## PNO2F6 in Cmmm, at 1.5 GPa
PBEsol+D3 results
remark: doubtful: it relaxed to a cell whose proportions differ from the given one's by over 8%; without LO-TO splitting
highest zone-center phonon frequency: 2370 cm-1

## A15 V3Ir in Pm-3n
r2SCAN+SOC results
density of states within about 0.4 eV of the Fermi level: 0.708 states/eV per atom

## Ru3NiAl4 in Pmmm, orthorhombic
r2SCAN meta-GGA results
density of states within about 0.2 eV of the Fermi level: 0.486 states/eV per atom

## SrMn2Bi2 in P-3m1, trigonal
DFT (PBEsol) results
remark: not the ground state
calculated band gap: 0.0 eV

## L10 VIr in P4/mmm, tetragonal
HSE06 hybrid DFT results
lowest optical phonon at the zone centre (negative if imaginary): 179.0 cm⁻¹

## ordered ScSe0.5S0.5 in R3m, rhombohedral
WC results
density of states within about 0.2 eV of the Fermi level: 0.492 states/eV per atom
mean Fermi velocity: 2.963 10⁵ m/s

## K2NiF4-type Ca2SiO4 in I4/mmm, +2% biaxial strain in the (100) plane, other dimensions held
PBE0 results
calculated smallest direct gap: 7.648 eV
energy relative to the unstrained cell: 10.07 meV/atom
mean in-plane stress, positive in tension: 7.206 GPa

## PdSnBi2 in Cmmm, orthorhombic
PET-OMat-S (machine-learned potential) results
formation energy: -0.1 eV/atom

## Pd2MgCu3 in P4/mmm, tetragonal
WC results
density of states within about 0.2 eV of the Fermi level: 0.334 states/eV per atom

## Y3AlGeO8 in Cm, monoclinic
DD-r2SCANH results
calculated band gap: 5.6 eV

## Ga2AlBP4 in P-42m, tetragonal, with the lattice vectors of Ga2AlBAs4
DFT (PBEsol) results
lowest optical phonon at the zone centre (negative if imaginary): 112.8 cm⁻¹

## Nb2TaMo2 in I4/mmm, tetragonal
DFT (PBEsol) results
density of states within about 0.2 eV of the Fermi level: 0.768 states/eV per atom
shear modulus (Hill average): 80.35 GPa
Young's modulus (Hill average): 215.3 GPa
elastic constant C11: 369.8 GPa
elastic constant C12: 160.8 GPa
elastic constant C13: 155.6 GPa

## Hf3TiSe5Te3 in P3m1, at 8 GPa
HISS results
density of states within about 0.4 eV of the Fermi level: 0.182 states/eV per atom

## SrCa2Bi2 in P-3m1, trigonal
EV93 results
mean electronic relative permittivity: 9.115
long-wavelength refractive index (mean over directions): 3.019

## Mo3Al in Immm
r2SCAN meta-GGA results
density: 8.507 g/cm³
mean distance to the nearest neighbour: 2.654 Å
lattice constant a: 3.173 Å
lattice constant b: 4.408 Å
lattice constant c: 8.788 Å
mean distance from the Al site to its 14 nearest neighbours: 2.896 Å
experiment: Mo3Al (Pm-3n): density = 8.2 g/cm³

## In3AlSb3As in Pmm2, orthorhombic
r2SCAN meta-GGA results
formation energy: -0.3 eV/atom

## KBC in P63/mmc, hexagonal
DFT (PBEsol) results
volume: 11 Å³/atom

## CsCl-type RhIn in Pm-3m, cubic
HSE06 hybrid DFT results
density of states within about 0.2 eV of the Fermi level: 0.437 states/eV per atom
mean Fermi velocity: 5.081 10⁵ m/s

## BeCd3Se2Te2 in Pmm2, orthorhombic
r2SCAN meta-GGA results
remark: doubtful
static dielectric constant: 11

## PdAl in P213, cubic
DFT (PBEsol) results
volume: 14 Å³/atom

## Zn2GeSiN4 in I-42m, -2% uniaxial strain along [001]
r2SCAN meta-GGA results
mean transverse strain: 0.662 %

## Sr2PdPtSn6 in Amm2, orthorhombic
HSE06 hybrid DFT results
bulk modulus: 66 GPa

## CsTlSnCl5Br in Imm2, orthorhombic
DFT-LDA results
remark: without LO-TO splitting
highest zone-center phonon frequency: 293 cm-1

## TiNb2V2N5 in P3m1, trigonal
r2SCAN meta-GGA results
density: 6.931 g/cm³
mean distance to the nearest neighbour: 2.123 Å
lattice constant a: 2.861 Å
lattice constant c: 13.71 Å
mean distance from the V site to its 6 nearest neighbours: 2.094 Å